Computed values

crystal & symmetry & system & theory & remark & substitution energy [eV] \\
\hline
SiO2 & P6322 & Li substituting for Si, 1 in 12 & GGA-PBEsol & - & 10.81 \\
zircon-type O4ScV & - & C substituting for O, 1/24 substitution & r²SCAN & - & 8.20 \\
Fe2Si & P-3m1 & Nb substituting for Fe (next to 2 Fe and 6 Si), 1 in 24 & PET-OMat-S (machine-learned potential) & - & 1.45 \\
chalcopyrite AgInS2 & I-42d & Rh substituting for Ag, 1/8 substitution & GGA-PBEsol & doubtful & 1.38 \\
monoclinic Cu4GaIn3O8 & P2/m & Cl substituting for O (site 3 of 4), 1/16 substitution & HSE & - & 3.50 \\
tetragonal CaF8HfLi2 & I-4 & O substituting for F (next to 1 Hf and 1 Li), 1/32 substitution & r²SCAN & - & 3.88 \\
rhombohedral HfMg2O6Sn & R3 & vanadium substituting for Hf, 1/4 substitution & HSE & doubtful: it includes the strain energy of another functional's geometry & 3.59 \\
Nb2RuB2 & P4/mnc & Ga substituting for B, 1 in 16 & r²SCAN & - & 1.95 \\
trigonal Si2Ta & P3_112 & Ti substituting for Si, 1/18 substitution & SevenNet-l3i5 (machine-learned potential) & - & 0.44 \\
triclinic C6Ta3Ti2V & P-1 & Nb substituting for Ta (site 2 of 2), 1/6 substitution & HSE & - & 0.14 \\
hexagonal ordered Cs2.5K0.5Bi & P-6m2 & Ba substituting for K, 1/4 substitution & GGA-PBEsol & - & -0.22 \\
rhombohedral BiO6Ru2Sc & R3 & Hf substituting for Sc, 1/4 substitution & BEEF-vdW & doubtful: it includes the strain energy of another functional's geometry & -0.04 \\
rhombohedral Li2O6PdTe & R3 & As substituting for Te, 1/4 substitution & r²SCAN+rVV10 & - & 0.71 \\
hexagonal MoN & P6_3/mmc & Gd substituting for Mo (site 1 of 2), 1/16 substitution & GGA-PBEsol & - & -0.99 \\
rhombohedral IrSr2Zn & R3m & Zr substituting for Sr (site 1 of 2), 1/14 substitution & HSE & doubtful: it includes the strain energy of another functional's geometry & 0.29 \\
Ca9Sn3O2 & P-3m1 & In substituting for Sn (site 2 of 2), 1 in 6 & r²SCAN+rVV10 & - & 1.15 \\